Simulation summary

LN-type zinc metastannate by r2SCAN+rVV10 → formation energy from the elements -1.81 eV atom⁻¹
AuAlSiSe4 in I-4 by DFT-r2SCAN → formation energy from the elements -0.55 eV atom⁻¹
Zn4Sb2O9 in P-3c1 by DFT-r2SCAN → formation energy from the elements -1.58 eV atom⁻¹
LaAgGa in I41md by DFT-r2SCAN → formation energy from the elements -0.48 eV atom⁻¹
KTe3 in Cmcm by r2SCAN+rVV10 → formation energy from the elements -0.45 eV atom⁻¹
YPtN (yttrium platinum nitride) in #216 by r2SCAN+D4 → formation energy from the elements -0.56 eV atom⁻¹
MgAuIn4 intermetallic in #125 by DFT-r2SCAN → formation energy from the elements -0.17 eV atom⁻¹
Ti5CoGa4 intermetallic in #123 by DFT-r2SCAN → formation energy from the elements -0.47 eV atom⁻¹
HB4O5F3 in P1 by DFT-r2SCAN → formation energy from the elements -2.51 eV atom⁻¹
Ca3SiBr in #156 by DFT-r2SCAN → formation energy from the elements -0.76 eV atom⁻¹
LiGaSi2N4 in #82 by r2SCAN+rVV10 → formation energy from the elements -1.19 eV atom⁻¹
SrPo2 in I4/mcm by DFT-r2SCAN → formation energy from the elements -1.13 eV atom⁻¹
LaMgO(BO3) in Pnma by DFT-HSE06 → formation energy from the elements -3.04 eV atom⁻¹
Li2YCu2Si2 (lithium yttrium copper silicide) in #194 by DFT-r2SCAN → formation energy from the elements -0.46 eV atom⁻¹
LaAuSn intermetallic in #187 by DFT-r2SCAN → formation energy from the elements -0.91 eV atom⁻¹
TlLuW2O8 (thallium lutetium tungsten oxide) in #164 by DFT-r2SCAN → formation energy from the elements -2.52 eV atom⁻¹
Sc6TlPbC2 in Fm-3m by DFT-r2SCAN → formation energy from the elements -0.79 eV atom⁻¹
Zr2TiTaP2 (zirconium titanium tantalum phosphide) in #115 by DFT-r2SCAN → formation energy from the elements -1.16 eV atom⁻¹
BaIn2Ga2 intermetallic in #139 by DFT-PBEsol → formation energy from the elements -0.44 eV atom⁻¹
Ti8Nb2Al2Sn3 intermetallic in #187 by DFT-r2SCAN → formation energy from the elements -0.33 eV atom⁻¹
KInCl3F in #59 by DFT-r2SCAN → formation energy from the elements -1.98 eV atom⁻¹
Pd8Pt11Zn5 intermetallic in #123 by DFT-r2SCAN → formation energy from the elements -0.30 eV atom⁻¹
LiAl2SbO6 in #146 by DFT-HSE06 → formation energy from the elements -2.40 eV atom⁻¹
Li2Pt2H3 (lithium platinum hydride) in #65 by DFT-r2SCAN → formation energy from the elements -0.46 eV atom⁻¹
AlS4 (aluminum sulfide) in #141 by DFT-r2SCAN → formation energy from the elements -0.36 eV atom⁻¹
NbAu2 in P6/mmm by DFT-r2SCAN → formation energy from the elements -0.17 eV atom⁻¹
SrAl2Si2 (strontium aluminum silicide) in #164 by r2SCAN+rVV10 → formation energy from the elements -0.36 eV atom⁻¹
BiP (bismuth phosphide) in #36 by DFT (LDA) → formation energy from the elements 0.14 eV atom⁻¹
SbF3 (antimony trifluoride) in #5 by r2SCAN+rVV10 → formation energy from the elements -2.47 eV atom⁻¹; vs experiment: SbF3 (orthorhombic, Ama2): formation enthalpy = -915.5 kJ/mol (298 K)
K3Pd4Ag11 intermetallic in #191 by DFT-r2SCAN → formation energy from the elements -0.02 eV atom⁻¹
HfNi4As2 (hafnium nickel arsenide) in #136 by r2SCAN+rVV10 → formation energy from the elements -0.53 eV atom⁻¹
Li2Mg2In in R3m, no spin by DFT-r2SCAN → formation energy from the elements -0.21 eV atom⁻¹